First-principles data

Within r2SCAN on HSE06 geometries, Sc incorporated on the Hf sublattice neighboring interstitial Cu in monoclinic hafnium dioxide (charge -1, spin 1/2, about C1 symmetry, nucleus: Hf with 7 O at 2.08 to 2.26 Å and 1 Cu at 2.68 Å, 2.68 Å from the atom with the most spin) (remark: hardly checked against measurements for such a metal; this charge is never the stable one; the orbital term is left out, and may be large; the isotropic part lacks core polarization) is found to have a Hf-177 isotropic HFCC of -5.80 MHz and a dipolar ¹⁷⁷Hf hyperfine coupling constant T (A∥ = a_iso + 2T) of 3.22 MHz.